{"compound": "GaAl2As3", "space_group": "#156", "method": "PET-OMat-S+D3(BJ) (machine-learned potential)", "average volume per atom [Å3/atom]": 23}
{"compound": "TaNb3P4", "space_group": "#5", "system": "+0.75% axial strain in the [100] direction", "method": "DFT (r2SCAN)", "strain energy [meV/atom]": 1.022, "stress along the uniaxial loading direction (positive for tension) [GPa]": 2.880}
{"compound": "Pt2SSe2Te", "space_group": "#6", "system": "-3.6% (100) biaxial strain", "method": "LAK", "calculated Eg [eV]": 0.0}
{"compound": "ZnCd3Se4", "space_group": "#121", "system": "uniaxial ε_[110] = -2.4%, ε⊥ = 0", "method": "CHGNet 0.3.0+D3(BJ) (machine-learned potential)", "strain energy [meV/atom]": 1.971, "stress along the uniaxial loading direction (positive for tension) [GPa]": -1.052}
{"compound": "TiVP2S6", "system": "sheet", "method": "DFT-PBE", "remark": "doubtful", "D(E) averaged from about 0.2 eV below to about 0.2 eV above EF [states/eV per atom]": 0.294, "degree of spin polarisation around EF [%]": -99.81, "maximum local spin moment [Bohr magnetons]": 1.761}
{"compound": "Co3NiAl4", "space_group": "R3", "system": "-0.5% uniaxial strain along [11-20]", "method": "CHGNet 0.3.0 (machine-learned potential)", "average volume per atom [Å3/atom]": 12}
{"compound": "Zr2V2GeSi", "space_group": "#99", "method": "DFT-PBE", "remark": "doubtful: it includes the strain energy of another functional's geometry", "ΔHf [eV per atom]": -0.7}
{"compound": "Y2BiSbO7", "space_group": "Imma", "method": "DFT-PBE", "cell parameter a [Å]": 7.506, "cell parameter along the b axis [Å]": 7.653, "c lattice constant [Å]": 10.82, "density ρ [g/cm³]": 6.629, "average nearest-neighbor distance [Å]": 2.134, "min. Sb–1NN distance [Å]": 1.999}